Q: What does rev-vdW-DF2 give for the sublimation 1/4 Cu4(C6H14PSe2)4(s) → CuC6H14PSe2(g) (C6H14PSe2 has SMILES CC(C)P(=[Se])([Se-])C(C)C) (crystalline molecular solid, P21/c symmetry, primitive-cell Z = 4) (remark: this method missed its lab check on differences between like compounds; this functional's sublimation energies depend on the pseudopotentials)?
A: The static sublimation energy (no vibrations) is 207.5 kJ/mol and the sublimation enthalpy at 298 K (estimated as the static energy minus 2RT) is 202.5 kJ/mol.

Task: estimate the r²SCAN+rVV10//rev-vdW-DF2 result for solid Y(thd)3(bipy) (molecular crystal, space group P-1, 2 formula units per primitive cell, hypothetical packing copied from the Dy analogue) (remark: the same calculation in rev-vdW-DF2 missed its lab check on differences between like compounds).
Answer: static sublimation energy (no vibrations) 215.3 kJ/mol and sublimation enthalpy at 298 K 211.0 kJ/mol

Task: estimate the PBE0-D4//rev-vdW-DF2 result for solid Cr(C10H14O)(CO)3 (C10H14O has SMILES CCOCCc1ccccc1) (crystalline molecular solid, P21/c symmetry, primitive-cell Z = 4) (remark: the same calculation in rev-vdW-DF2 missed its lab check on differences between like compounds).
Answer: static sublimation energy (no vibrations) 114.2 kJ/mol, sublimation enthalpy at 298 K 108.5 kJ/mol and D4 dispersion part of the static sublimation energy 106.2 kJ/mol

Q: What does r²SCAN-D4//rev-vdW-DF2 give for solid Fe(C8H9O2)2 (C8H9O2 has SMILES CCOC([O-])=C1C=CC=C1) (crystalline molecular solid, P21/c symmetry, primitive-cell Z = 4) (remark: the same calculation in rev-vdW-DF2 missed its lab check on differences between like compounds)?
A: The static sublimation energy (no vibrations) is 114.2 kJ/mol, the sublimation enthalpy at 298 K (estimated as the static energy minus 2RT) is 109.3 kJ/mol and the D4 dispersion part of the static sublimation energy is 69.9 kJ/mol.

Task: estimate the r²SCAN+rVV10//rev-vdW-DF2 result for solid Ta(iPr-guan)(C5Me5)(NtBu) (molecular crystal, space group P21/c, 4 formula units per primitive cell) (remark: the same calculation in rev-vdW-DF2 missed its lab check on differences between like compounds).
Answer: static sublimation energy (no vibrations) 141.6 kJ/mol and sublimation enthalpy at 298 K (estimated as the static energy minus 2RT) 136.7 kJ/mol

Task: estimate the rev-vdW-DF2 result for solid Bi(C10H21O)3 (C10H21O has SMILES CC(C)C([O-])(C(C)C)C(C)C) (crystalline molecular solid, P21/c symmetry, primitive-cell Z = 4) (remark: this method missed its lab check on differences between like compounds; this functional's sublimation energies depend on the pseudopotentials).
Answer: static sublimation energy (no vibrations) 172.0 kJ/mol, sublimation enthalpy at 298 K (estimated as the static energy minus 2RT) 167.1 kJ/mol, energy to separate the crystal into unrelaxed molecules 179.9 kJ/mol and energy change of a free molecule on relaxing from its shape in the crystal -7.9 kJ/mol

Task: estimate the PBE0-D4//rev-vdW-DF2 result for solid Ga(C7H14NOS)3 (C7H14NOS has SMILES CC(C)N(C(=O)[S-])C(C)C) (molecular crystal, sp. gr. P-1, Z(primitive) = 2, assumed isotypic with the In analogue) (remark: the same calculation in rev-vdW-DF2 missed its lab check on differences between like compounds; the molecule's bonding changes as it leaves the crystal).
Answer: static sublimation energy (no vibrations) 150.1 kJ/mol, sublimation enthalpy at 298 K 146.4 kJ/mol and D4 dispersion part of the static sublimation energy 180.5 kJ/mol

Task: estimate the PBE0-D4//rev-vdW-DF2 result for the sublimation Mg2(C10H18N2P)4(s) → Mg2(C10H18N2P)4(g) (C10H18N2P has SMILES CC(C)(C)c1n[n-]c(C(C)(C)C)p1) (molecular crystal, SG P21/c, 2 f.u./primitive cell, disordered structure treated as ordered) (remark: the same calculation in rev-vdW-DF2 missed its lab check on differences between like compounds).
Answer: static sublimation energy (no vibrations) 191.2 kJ/mol, sublimation enthalpy at 298 K (estimated as the static energy minus 2RT) 186.2 kJ/mol and D4 dispersion part of the static sublimation energy 212.6 kJ/mol